Simulation summary

As on Al's site in alpha-Al2O3 (R-3c) (charge -1, spin 1/2, about C3 symmetry, nucleus: Al with 6 O at 1.85 to 1.99 Å, 4.63 Å from the atom with the most spin, mean of 3 alike) was studied in r2SCAN on HSE06 geometries, where its ²⁷Al quadrupolar coupling constant equals 2.41 MHz and its N↑ − N↓ in the atom's Voronoi cell equals 0.001 electrons.
An aluminum antisite on the nitrogen site (AlN) in 2H-aluminium nitride (charge +1, spin 3/2, about C3v symmetry, nucleus: Al with 4 N at 1.87 to 1.90 Å, 4.91 Å from the atom with the most spin, mean of 6 alike) was studied in DD-PBE0 on HSE06 geometries (remark: the sign means little, as η is near 1), where its ²⁷Al quadrupolar coupling constant equals -2.61 MHz.